Calculated properties

Al2 Co5 Cu3 (space group Pm) | PET-OMat-S (machine-learned potential) | bulk modulus: 151 GPa
RuCo5Ni4 (space group Pm) | MACE-MPA-0 (machine-learned potential) | bulk modulus: 215 GPa
Ba1 Ga1 Pd2 Sb1 (space group P4/nmm) | PET-OMAD-S (machine-learned potential) | bulk modulus: 78 GPa
Ga2 O4 Sr1 (space group Fd-3m) | HSE06 | bulk modulus: 155 GPa
GaAl4AsSb4 (space group R3m) | PET-OMat-S (machine-learned potential) | bulk modulus: 49 GPa
Sc3RhAl3Si2 (space group P-62m) | PBEsol | bulk modulus: 118 GPa
Co4 Ni3 Pt1 (space group R3m) | EAM (force field) | bulk modulus: 180 GPa
Ni4PdAg3 (space group Fmmm) | MACE-MPA-0 (machine-learned potential) | bulk modulus: 125 GPa
Mg1 Zr3 (space group R-3m) | PET-MAD-S 1.6 (machine-learned potential) | bulk modulus: 64 GPa
C6 Ir1 N2 P4 Rh1 Sr6 (space group Pm) | PET-OMat-S (machine-learned potential) | bulk modulus: 31 GPa
La1 Mg1 Rh1 Si2 (space group F222) | MACE-MPA-0 (machine-learned potential) | bulk modulus: 105 GPa
Al3 Au1 Sc2 (space group P6$_3$/mmc) | PET-OMAD-S (machine-learned potential) | bulk modulus: 95 GPa
Rh1 Ru1 Ti1 Zn1 (space group F-43m) | PBEsol | bulk modulus: 219 GPa
Mn2 W1 (space group P6$_3$/mmc) | PET-OMat-S (machine-learned potential) | bulk modulus: 259 GPa
Ni3 Pd2 Pt5 Ru2 (space group Imm2) | PET-OMat-S (machine-learned potential) | bulk modulus: 218 GPa
Ni4InSb (space group Cmcm) | MACE-MPA-0 (machine-learned potential) | bulk modulus: 132 GPa
C1 Si1 W2 (space group Pmm2) | r2SCAN | bulk modulus: 261 GPa
Ir2CuPd (space group F222) | r2SCAN | bulk modulus: 274 GPa
Ge1 In1 Te3 (space group P-31m) | rev-vdW-DF2 | bulk modulus: 25 GPa
ordered Mg$_{0.5}$Hg$_{0.5}$Se (space group Cm) | r2SCAN | bulk modulus: 50 GPa
Al2GeTe (space group I-42d) | r2SCAN | bulk modulus: 56 GPa
C5 Si2 Sn1 (space group I-4) | PBEsol | bulk modulus: 224 GPa
CaAs2 (space group P21/m) | MACE-MPA-0 (machine-learned potential) | bulk modulus: 48 GPa
Rb2CaZn2SeS3 (space group Cm) | r2SCAN | bulk modulus: 32 GPa